When BaHo2CuO5 (Pnma) is calculated with HSE06 (remark: of the electrons alone, at long wavelengths), the refractive index n is 2.05 and the double refraction is 0.0556.